Calculated properties

Ge3In2Te6 in R-3m by r2SCAN+rVV10 → average DOS within approximately ±0.4 eV of the Fermi level 0.241 states/eV per atom
ordered Ti0.8Zr0.2Se2 in P-3m1 by r2SCAN+rVV10 → average DOS within approximately ±0.4 eV of the Fermi level 0.289 states/eV per atom
Fe12Si5 in R32 by DFT (PBEsol) → average DOS within approximately ±0.4 eV of the Fermi level 0.982 states/eV per atom, spin polarization near EF -30.83 %, largest local magnetic moment (spin contribution) 2.267 μ_B
ordered In1.25Ga0.25Al0.5NSb in Pm by r2SCAN meta-GGA → average DOS within approximately ±0.4 eV of the Fermi level 0.210 states/eV per atom
Au7In2Ga2 in C2/m, at 10 GPa by HSE06 hybrid DFT (remark: doubtful: the cell's symmetry or starting geometry may have kept it from a lower structure) → average DOS within approximately ±0.4 eV of the Fermi level 0.221 states/eV per atom
Sc2HfZr3Zn6 in I4mm, -1% biaxial strain in the (001) plane by HISS → average DOS within approximately ±0.4 eV of the Fermi level 0.467 states/eV per atom
FePb2C6As6 in P-31m by mBEEF → average DOS within approximately ±0.4 eV of the Fermi level 0.444 states/eV per atom
Co5O8 in F-43m by optB88-vdW → average DOS within approximately ±0.4 eV of the Fermi level 0.918 states/eV per atom, spin polarization near EF -34.05 %, largest local magnetic moment (spin contribution) 2.550 μ_B
Gd3AlO in P-4m2, at 1.5 GPa by HSE12s → average DOS within approximately ±0.4 eV of the Fermi level 0.452 states/eV per atom, largest local magnetic moment (spin contribution) 7.127 μ_B
Nb10PdPt in C2/m by DFT-LDA → average DOS within approximately ±0.4 eV of the Fermi level 0.937 states/eV per atom
Ni6Cu5Al in Immm, +2% uniaxial strain along [010] by r2SCAN meta-GGA → average DOS within approximately ±0.4 eV of the Fermi level 1.002 states/eV per atom, strain energy 0.936 meV/atom, uniaxial stress (+ tensile, − compressive) 1.475 GPa
AgAuAl in Cmcm by DFT (PBEsol) → average DOS within approximately ±0.4 eV of the Fermi level 0.244 states/eV per atom, total-energy difference E − E(ordered Fmm2) -12.51 meV/atom
Pb3ZrTiRuO9 in Amm2, +1.2% biaxial strain in the (100) plane by DFT (PBEsol) → average DOS within approximately ±0.4 eV of the Fermi level 0.227 states/eV per atom, spin polarization near EF -28.12 %, largest local magnetic moment (spin contribution) 1.003 μ_B, strain energy 2.701 meV/atom, mean in-plane stress (negative in compression) 2.561 GPa
Sn2CrTe2F2 in P-4m2 by r2SCAN meta-GGA (remark: not the ground state) → average DOS within approximately ±0.4 eV of the Fermi level 0.458 states/eV per atom, largest local magnetic moment (spin contribution) 3.823 μ_B
TiSn4 in Cmmm by HISS+SOC → average DOS within approximately ±0.4 eV of the Fermi level 0.316 states/eV per atom
NpAlGa in P3m1 by HISS → average DOS within approximately ±0.4 eV of the Fermi level 0.461 states/eV per atom, spin polarization near EF 14.26 %, largest local magnetic moment (spin contribution) 3.796 μ_B
WTiO4 in I41md, +1.6% biaxial strain in the (001) plane by r2SCAN meta-GGA (remark: doubtful: the average over energy may be far from the value at the Fermi level itself, and can even change the other way) → average DOS within approximately ±0.4 eV of the Fermi level 0.489 states/eV per atom
Fe4N3 in I4/mmm, spins alternating (100) planes by rMS-RPBEl → average DOS within approximately ±0.4 eV of the Fermi level 0.791 states/eV per atom, largest local magnetic moment (spin contribution) 2.086 μ_B
MgLu2B6 in P6/mmm, P6/mmm order with 67% unlike pairs by DFT (PBEsol) → average DOS within approximately ±0.4 eV of the Fermi level 0.264 states/eV per atom
ordered Ta0.25Nb0.75Fe2 in R3m, spins ferromagnetic by HSE06 hybrid DFT → average DOS within approximately ±0.4 eV of the Fermi level 0.548 states/eV per atom, spin polarization near EF 56.45 %, largest local magnetic moment (spin contribution) 3.129 μ_B
CrPt9Ag2 in P4/mmm, spins alternating (100) planes by DFT (PBEsol) → average DOS within approximately ±0.4 eV of the Fermi level 1.039 states/eV per atom, largest local magnetic moment (spin contribution) 2.430 μ_B, ΔE vs. ferromagnetic start 13.62 meV per Cr atom
LuMn6Se8 in Fm-3m by DFT (PBEsol) (remark: not the ground state) → average DOS within approximately ±0.4 eV of the Fermi level 0.894 states/eV per atom, spin polarization near EF -64.01 %, Hill shear modulus 8.94 GPa, modulus of elasticity (Hill average) 25.02 GPa, elastic stiffness constant C11 56.70 GPa, elastic stiffness constant C12 33.86 GPa
NbPdSi in Pnma, +2% biaxial strain in the (001) plane, other dimensions held by r2SCAN+SOC → average DOS within approximately ±0.4 eV of the Fermi level 0.539 states/eV per atom
Hf4ZrSe8Te2 in P3m1, at 8 GPa by rev-vdW-DF2 → average DOS within approximately ±0.4 eV of the Fermi level 0.229 states/eV per atom